| compound | space group | system | functional | result |
|---|---|---|---|---|
| HfTi5N5 | Cm | double counting: following, bands: r2scan, kelvin: 600, wavelength: 5000 | r2SCAN+DMFT at 600 K with no U on the anions, paramagnetic, from the conductivity under 0.5 eV | plasma energy of the conductivity under 0.5 eV by DMFT 4.19 eV |
| Zn4TeS3 | R3m, #160 | - | Boltzmann equation in the hybrid HSE06 | share of the lattice thermal conductivity that is tunnelling between modes at 300 K by the Boltzmann equation in HSE06 2.00 %; ratio of the best direction's lattice thermal conductivity to the worst's at 300 K by the Boltzmann equation in HSE06 1.42; lattice thermal conductivity in its worst direction at 300 K by the Boltzmann equation in HSE06 8.29 W/(m K); mean width of the phonons, as a share of their frequency, in HSE06 at 300 K 2.0 %; mean lattice thermal conductivity at 300 K by the Boltzmann equation in HSE06 10.61 W/(m K) |
| La2S3 | Pnma, #62 | - | perturbation theory (r2SCAN) | electronic permittivity, as AMSET was given it 6.9 |
| BiScS3 | R3c, #161 | - | AMSET without the carriers' screening of phonons (r2SCAN's bands fitted to HSE06's, with spin-orbit coupling) | mobility of holes at 600 K by AMSET 5 cm²/(V s); peak power factor with holes at 600 K by AMSET 8.4 μW/(cm K²); Seebeck coefficient with 10¹⁹ holes per cm³ at 600 K by AMSET 469 μV/K; peak figure of merit with holes at 600 K for an assumed lattice 0.38; mobility of holes at 600 K by AMSET along the second-best axis 5 cm²/(V s); rate at which polar phonons scatter holes in the pure crystal at 600 K 318.4 per ps |
| CaCu2SiSeS3 | Cm, #8 | - | r2SCAN, harmonic | lowest optical phonon at Γ (negative if imaginary) by r2SCAN 56 cm⁻¹; highest phonon at Γ without the LO shift by r2SCAN 515 cm⁻¹; lowest phonon among the waves that double the cell (negative if imaginary) by r2SCAN -9 cm⁻¹; top of the phonon spectrum by r2SCAN 543 cm⁻¹ |
| CdZnTe2 | I-42d, #122 | - | r2SCAN+rVV10 | density 5.77 g/cm³; energy above competing phases 4 meV/atom; cohesive energy 2.53 eV/atom |
| MgZr4C3 | R-3m, #166 | - | r²SCAN | root-mean-square Fermi velocity 3.92 10⁵ m/s; plasma frequency along a 2.85 eV; plasma frequency along b 2.85 eV; plasma frequency along c 2.16 eV |
| Mn3TeO6 | R-3, #148 | (10-11) slab | r²SCAN | surface energy 0.72 J/m2 |